First-principles data

At the r2SCAN + T-matrix and Boltzmann transport level, Ir_Si in 4H-SiC (4H structure, h site of the Si sublattice, defect charge +1, 1 × 10^20 defects per cm³, scattering by free carriers omitted, mean over directions) (remark: this method missed its lab check on dopants that give free carriers; the defect's scattering is probably a little low) shows a reduction in lattice thermal conductivity at 300 K of 68 % and an excess thermal resistivity at 300 K of 4.9 m K/kW.